Simulation summary

| compound | space group | case | theory | result |
|---|---|---|---|---|
| Pt₃Ba₂ | Cmce, orthorhombic | (110) facet, 9.7 Å film | r2SCAN meta-GGA | mean distance to the nearest neighbour 2.816 Å; distance between the film's outermost nuclei 8.932 Å; shortest distance between two atoms 2.618 Å |
| Ga₂AgSc₂ | P4/mbm, tetragonal | (100) facet, 13.4 Å film | r2SCAN meta-GGA | mean distance to the nearest neighbour 2.693 Å; distance between the film's outermost nuclei 12.41 Å; shortest distance between two atoms 2.541 Å |
| ordered CoIn₀.₂Al₀.₈ | P4/mmm, tetragonal | (110) facet, 4.0 Å film | DFT (PBEsol) | mean distance to the nearest neighbour 2.433 Å; distance between the film's outermost nuclei 2.690 Å; shortest distance between two atoms 2.340 Å |
| ZrY₅N₆ | C2/m, monoclinic | (010) facet, 15.3 Å film | r2SCAN meta-GGA | mean distance to the nearest neighbour 2.299 Å; distance between the film's outermost nuclei 13.53 Å; shortest distance between two atoms 2.096 Å |
| strontium peroxide | Immm, orthorhombic | (100) facet, 18.9 Å film | HSE06 hybrid DFT | mean distance to the nearest neighbour 1.823 Å; distance between the film's outermost nuclei 16.71 Å; shortest distance between two atoms 1.467 Å |
| Y6Au5Sn | Cmmm | (010) surface, 7.6 Å film | r2SCAN meta-GGA | mean distance to the nearest neighbour 3.039 Å; distance between the film's outermost nuclei 5.177 Å; shortest distance between two atoms 2.946 Å |
| V₄SiSb₂ | I4/mcm, tetragonal | (101) facet, 4.2 Å film | r2SCAN meta-GGA | mean distance to the nearest neighbour 2.433 Å; distance between the film's outermost nuclei 3.587 Å; shortest distance between two atoms 2.165 Å |
| Mo₃V₂Nb₄ | P3̄m1, trigonal | (0001) facet, 16.3 Å film | r2SCAN meta-GGA | mean distance to the nearest neighbour 2.638 Å; distance between the film's outermost nuclei 14.87 Å; shortest distance between two atoms 2.464 Å |
| Zn2InAl2 | - | (100) film, about 10 Å thick (on the ordered crystal's own axes), with Sn for the outermost In | DFT (PBEsol) | mean distance to the nearest neighbour 2.602 Å; height between the outermost atoms 8.021 Å; distance from a replaced site to the nearest atom of the rest of the film 2.912 Å |
| Zr2CoS4 | Cm | (010) surface, 7.2 Å film | DFT (PBEsol) | mean distance to the nearest neighbour 2.301 Å; distance between the film's outermost nuclei 5.795 Å; shortest distance between two atoms 2.115 Å |
| InCuPd₂ | I4/mmm, tetragonal | (100) facet, 8.1 Å film | r2SCAN meta-GGA | mean distance to the nearest neighbour 2.677 Å; distance between the film's outermost nuclei 6.394 Å; shortest distance between two atoms 2.660 Å |
| Ir₂RhTe₆ | C2/m, monoclinic | (110) facet, 7.9 Å film | r2SCAN meta-GGA | mean distance to the nearest neighbour 2.565 Å; distance between the film's outermost nuclei 7.387 Å; shortest distance between two atoms 2.489 Å |